Simulation summary

ordered Si$_{1.5}$Ge$_{0.5}$C [P3m1, no. 156] by LDA => DOS within ~0.2 eV of E$_F$ 0.174 states/eV per atom
rock-salt VN [Fm$\bar{3}$m, no. 225] by GGA-PBE => DOS within ~0.2 eV of E$_F$ 0.810 states/eV per atom, mean Fermi speed 4.391 10⁵ m/s
AuAg$_3$ [Cmmm, no. 65], strained +1.2% in shear between [010] and [100] by AM05 => DOS within ~0.2 eV of E$_F$ 0.281 states/eV per atom, ΔE vs. the undeformed cell 0.303 meV/atom, shear stress τ 0.498 GPa
MoReS$_4$ [Pm, no. 6], uniaxial strain ∥ [100]: +1%, transverse dimensions constant by r2SCAN+D3(BJ) => DOS within ~0.2 eV of E$_F$ 0.510 states/eV per atom, ΔE vs. the undeformed cell 0.863 meV/atom, σ$_{uniaxial}$ (tensile > 0) 1.543 GPa
MoReS$_2$Te$_2$, freestanding sheet by r²SCAN => DOS within ~0.2 eV of E$_F$ 0.463 states/eV per atom
ordered Nb$_{0.25}$Ta$_{0.75}$Si [Pmmm, no. 47] by LAK => DOS within ~0.2 eV of E$_F$ 0.344 states/eV per atom
ordered Hf$_{0.5}$Zr$_{0.5}$N [P4/mmm, no. 123], ε$_{biax}$ = +0.8% in the (001) plane by LAK => DOS within ~0.2 eV of E$_F$ 0.303 states/eV per atom, mean Fermi speed 10.28 10⁵ m/s
MnFePtNi$_5$ [P4/mmm, no. 123] by GGA-PBEsol => DOS within ~0.2 eV of E$_F$ 0.689 states/eV per atom, spin polarisation near the Fermi level -37.23 %, maximum local spin moment 3.292 μB